Calculated properties

compound & symmetry & system & theory & result \\
\hline
In2BC2 & I4/mmm & - & r²SCAN & lowest optical phonon frequency at Γ (imaginary shown as negative) 89.22 cm-1 \\
MgGeN2 & R3m & +0.5% uniaxial strain along [0001] & r2SCAN50 & volume per atom 11.5 A^3/atom \\
VPt & P4/mmm & +4.5% biaxial (100) strain at constant perpendicular cell length & PET-OMat-S (machine-learned potential) & ΔE vs. the undeformed cell 91.65 meV per atom; average of the two in-plane principal stresses (tension taken as positive) 20.98 GPa \\
Tl2PdHgBr6 & C2/m & in the unit cell of Tl2PdHgCl6 & LDA & calculated smallest valence-to-conduction band gap at the same k-point 1.058 eV \\
In5GaAs3Sb3 & P3m1 & - & GGA-PBEsol & elastic stiffness constant C44 20.66 GPa; polycrystalline Poisson's ratio ν (Hill average) 0.298; empirical Vickers hardness estimate 3.428 GPa; longitudinal acoustic velocity (polycrystalline average) 3.749 km/s; transverse elastic wave velocity in the polycrystal 2.011 km/s; θ_D from the mean sound velocity 214.2 K \\
Cd2STe & Pmn2_1 & - & HSE & a 4.396 Å; unit-cell edge length b 8.837 Å; cell parameter along the c axis 6.178 Å; crystallographic density D_x 5.321 g/cm³; average nearest-neighbor distance 2.619 Å; shortest Cd nearest-neighbour distance 2.549 Å \\
Ga3Al2PAs4 & R3m & [11-20] axis strained uniaxially by -1.6% & HSE & volume per atom 22.2 A^3/atom \\
NaAgTe & F-43m & - & SevenNet-0 (machine-learned potential) & E_f -0.51 eV/atom \\